Task: estimate the r²SCAN+rVV10 result for CsKHI3 (Cmcm).
Answer: field gradient Vzz (Cs) 4.68 ×10²¹ V/m², field gradient's asymmetry (Cs) 0.46, quadrupole coupling size (Cs) 0.389 MHz, highest NQR line (Cs) 0.081 MHz, field gradient Vzz (K) -2.39 ×10²¹ V/m² and field gradient's asymmetry (K) 0.20

Task: estimate the r2SCAN result for trigonal Ga2Pd2CaSr (P-3m1, #164).
Answer: field gradient Vzz (Ga) 12.1 ×10²¹ V/m², field gradient's asymmetry (Ga) 0.00, quadrupole coupling size (Ga) 49.9 MHz and highest NQR line (Ga) 25.0 MHz